At the DFT-PBEsol level, Rh_Si in β-Si₃N₄ (charge +1) (remark: its small supercell probably lowers the symmetry) shows an on-site IFC of Rh (softest axis) of 17.6 eV/Å², a middle eigenvalue of the on-site force-constant matrix of Rh of 31.4 eV/Å² and an on-site force constant of Rh along the stiffest direction of 42.6 eV/Å².